DFT results

Within PBEsol, the hop of a host Hf atom into an adjacent Hf vacancy in tetragonal HfAl3 [I4/mmm] (TiAl3-type (D0_22), jump distance 3.92 Å, fractional displacement (0, -1, 0)) (remark: not checked against measurements; may depend on the cell's size; another atom leaves its site on the way) is found to have an energy barrier of 4.19 eV.